Computed values

According to PBEsol, orthorhombic Ta3 W1 [Cmcm, #63] (lattice parameters set to V₃W values) has an electron-phonon coupling parameter of 0.480 and an electron mean free path (EMFP) at room temperature of 9.866 nm.

At the r2SCAN level, orthorhombic Ir1 Ta1 [Cmcm, #63] shows an electron-phonon coupling parameter of 0.616 and an electron mean free path (EMFP) at room temperature of 6.901 nm.

According to r2SCAN, LaYGa2 [Amm2] has an electron-phonon coupling parameter of 0.398 and an electron mean free path (EMFP) at room temperature of 3.628 nm.

According to PBEsol, orthorhombic CoGe₂ (cobalt digermanide) [Pnnm, #58] has an electron-phonon coupling parameter of 0.489 and an electron mean free path (EMFP) at room temperature of 4.117 nm.

According to r2SCAN, NbWAsP [Imm2] has an electron-phonon coupling parameter of 0.315 and an electron mean free path (EMFP) at room temperature of 8.151 nm.

According to r2SCAN, orthorhombic Ag3 Mo2 Rh3 [Amm2, #38] has an electron-phonon coupling parameter of 0.722 and an electron mean free path (EMFP) at room temperature of 2.022 nm.

According to PBEsol, orthorhombic Al1 B4 Zr1 [Pmma, #51] (periodic 2/2 multilayer) has an electron-phonon coupling parameter of 0.302 and an electron mean free path (EMFP) at room temperature of 15.19 nm.

At the r2SCAN level, orthorhombic Cu2 V1 W1 [Cmmm, #65] (lattice parameters set to VWIr₂ values) shows an electron-phonon coupling parameter of 0.771 and an electron mean free path (EMFP) at room temperature of 2.842 nm.

At the PBEsol level, orthorhombic IrB (iridium monoboride) [Cmcm, #63] (lattice parameters set to NiB values) shows an electron-phonon coupling parameter of 0.934 and an electron mean free path (EMFP) at room temperature of 4.542 nm.

At the r2SCAN level, orthorhombic Mg6 Sn1 Zn1 [Amm2, #38] shows an electron-phonon coupling parameter of 0.491 and an electron mean free path (EMFP) at room temperature of 8.480 nm.

According to PBEsol, cubic ordered Hf₀.₅Zr₀.₅Re₂ [F4̄3m, #216] (remark: doubtful) has an electron-phonon coupling parameter of 1.435 and an electron mean free path (EMFP) at room temperature of 1.470 nm.

At the PBEsol level, monoclinic Al2 Mo3 Ta1 Ti2 [C2, #5] (remark: doubtful) shows an electron-phonon coupling parameter of 1.144 and an electron mean free path (EMFP) at room temperature of 1.227 nm.